{"compound": "BeZnTeSe", "space_group": "P1, triclinic", "method": "r²SCAN+D3(BJ)-ATM+SOC", "energy of mixing from BeZnTe2 and BeZnSe2 in the R3m structure [meV/atom]": 39.33}
{"compound": "Rb2HfCl4Br2", "space_group": "I4/m", "method": "TASK", "remark": "doubtful", "hole mass (harmonic mean over directions) [m_e]": 2.775}
{"compound": "Sn3HfO8", "space_group": "C2/m, monoclinic", "method": "HSE03+SOC", "calculated smallest direct gap [eV]": 3.525}
{"compound": "VTe4", "space_group": "P4/mcc", "method": "DFT-r2SCAN", "calculated band gap [eV]": 0.00}